{"formula": "wurtzite BeO", "sg": "P6_3mc, no. 186", "case": "V_Be–V_O pair, charge 0, atom: Be with 4 O at 1.56 to 1.70 Å, 2.6 Å from the defect", "xc": "HSE06 ΔSCF on r2SCAN geometries", "remark": "such values missed their lab check, which had only other elements", "Be 1s core-level shift relative to the perfect crystal [eV]": -0.71}